{"formula": "Ag₂CdSnS₄", "sg": "I4̄2m", "xc": "PBEsol", "atomic volume [A^3/atom]": 23.8}
{"formula": "Sr₂Ag₂CTe", "sg": "P6̄m2", "xc": "PET-OMat-S (machine-learned potential)", "atomic volume [A^3/atom]": 25.5}